Crystal & System & Method & Remark & Result \\
\hline
InGaZnO$_{4}$ (amorphous, low density, 4.75 g/cm³) & O atom (bonded to 1 In and 2 Zn; 2.84 Å from the defect) at an O vacancy holding two H (charge +2; as one H on metal and a hydroxyl; the missing O was bonded to 1 Ga and 2 Zn; nearest metals Ga at 1.8 Å, Zn at 2.5 Å, Zn at 2.8 Å, In at 3.1 Å and Ga at 3.7 Å) & LAK on r2SCAN geometries & such values missed their lab check; a learned potential made the glass & oxygen-17 quadrupolar coupling C_Q 4.65 MHz \\
amorphous In-Ga-Zn-O (In:Ga:Zn = 5:1:3) & O atom (bonded to 3 In; 2.00 Å from the defect) at interstitial H (charge +1; as a hydroxyl; nearest metals In at 2.6 Å, Zn at 2.6 Å, In at 2.6 Å, In at 2.6 Å and In at 2.7 Å) & r²SCAN & such values missed their lab check; a learned potential made the glass & oxygen-17 quadrupolar coupling C_Q 3.69 MHz; quadrupolar asymmetry 0.89 \\
amorphous In-Ga oxide (In:Ga = 1:1) & O atom (bonded to 2 In and 1 Ga at 1.81 to 2.14 Å), defect-free, quenched sample 2 & LAK on r2SCAN geometries & such values missed their lab check; a learned potential made the glass & oxygen-17 quadrupolar coupling C_Q 4.94 MHz \\
In$_{2}$O$_{3}$ in the amorphous phase & O atom (bonded to 3 In; 3.19 Å from the defect) at interstitial H (charge -1; as a hydroxyl; nearest metals In at 2.6 Å, In at 2.7 Å, In at 3.0 Å, In at 3.2 Å and In at 3.2 Å) & r²SCAN & such values missed their lab check; a learned potential made the glass; it may ionize in a larger cell; metals trap two of the electrons, and in HSE06 such forms are almost never as stable as charge +1; includes a lasting rearrangement of the glass & oxygen-17 quadrupolar coupling C_Q 3.83 MHz; quadrupolar asymmetry 0.31 \\
a-InZnO (In:Zn = 1:5) & O atom (of a hydroxyl; neighbours Zn at 2.00 Å (which has 5 O), Zn at 2.00 Å (4 O), Zn at 2.02 Å (4 O); H at 1.022 Å; 1.02 Å from the defect) at interstitial H (charge +1; as a hydroxyl; nearest metals Zn at 2.4 Å, Zn at 2.4 Å, Zn at 2.4 Å, Zn at 2.5 Å and Zn at 2.5 Å) & LAK on r2SCAN geometries & such values missed their lab check; a learned potential made the glass & oxygen-17 quadrupolar coupling C_Q -3.61 MHz; quadrupolar asymmetry 0.45 \\
amorphous In-Ga-Zn-O (In:Ga:Zn = 1:1:2) & O atom (bonded to 1 In and 3 Zn; to 1 In, 1 Ga and 2 Zn without the defect; 2.35 Å from the defect) at an O vacancy (charge +2; the missing O was bonded to 1 In, 1 Ga and 2 Zn; nearest metals Zn at 1.8 Å, In at 2.3 Å, Zn at 2.5 Å, Zn at 3.0 Å and Ga at 3.1 Å) & r²SCAN & such values missed their lab check; a learned potential made the glass; includes a lasting rearrangement of the glass & oxygen-17 quadrupolar coupling C_Q -2.82 MHz; quadrupolar asymmetry 0.33 \\
amorphous In-Ga-Zn-O (In:Ga:Zn = 2:1:1) & O atom (bonded to 1 In, 1 Ga and 2 Zn at 1.87 to 2.13 Å), sample 6, generated by quenching, no defect introduced & LAK on r2SCAN geometries & such values missed their lab check; a learned potential made the glass & oxygen-17 quadrupolar coupling C_Q 2.41 MHz \\
amorphous In-Ga-Zn oxide (In:Ga:Zn = 1:3:2) & O atom (bonded to 1 In, 1 Ga and 1 Zn; 3.93 Å from the defect) at interstitial H (charge +1; as a hydroxyl; nearest metals Ga at 2.4 Å, Zn at 2.5 Å, Zn at 2.8 Å, Zn at 2.9 Å and Zn at 2.9 Å) & r²SCAN & such values missed their lab check; a learned potential made the glass & oxygen-17 quadrupolar coupling C_Q 4.95 MHz; quadrupolar asymmetry 0.42 \\
a-InZnO (In:Zn = 5:1) & O atom (bonded to 2 In and 2 Zn; 3.28 Å from the defect) at an O vacancy holding two H (charge +2; as one H on metal and a hydroxyl; the missing O was bonded to 4 In and 1 Zn; nearest metals Zn at 2.0 Å, In at 2.3 Å, In at 2.6 Å, In at 2.7 Å and In at 2.8 Å) & r²SCAN & such values missed their lab check; a learned potential made the glass; the sign means little, as η is near 1 & oxygen-17 quadrupolar coupling C_Q 1.70 MHz; quadrupolar asymmetry 0.99 \\
amorphous In-Ga-Zn-O (In:Ga:Zn = 4:1:1) & O atom (bonded to 2 In and 1 Zn at 1.87 to 2.14 Å), sample 1, generated by quenching, no defect introduced & r2SCAN with semicore states & such values missed their lab check; a learned potential made the glass & oxygen-17 quadrupolar coupling C_Q 5.07 MHz \\
amorphous In-Ga oxide (In:Ga = 1:2) & O atom (of a hydroxyl; neighbours In at 2.13 Å (which has 6 O), In at 2.17 Å (6 O); H at 0.980 Å; 0.98 Å from the defect) at interstitial H (charge +1; as a hydroxyl; nearest metals Ga at 2.4 Å, In at 2.5 Å, Ga at 2.6 Å, In at 2.7 Å and Ga at 2.8 Å) & r²SCAN & such values missed their lab check; a learned potential made the glass; the sign means little, as η is near 1 & oxygen-17 quadrupolar coupling C_Q 6.25 MHz; quadrupolar asymmetry 0.79 \\
amorphous In-Ga-Zn-O (In:Ga:Zn = 3:1:2) & O atom (bonded to 3 In and 1 Ga; 3.06 Å from the defect) at an O vacancy (charge 0; the missing O was bonded to 1 In, 1 Ga and 2 Zn; nearest metals Ga at 1.7 Å, Zn at 1.8 Å, Zn at 1.9 Å, In at 2.6 Å and Ga at 3.3 Å) & r²SCAN & such values missed their lab check; a learned potential made the glass & oxygen-17 quadrupolar coupling C_Q 3.09 MHz; quadrupolar asymmetry 0.74 \\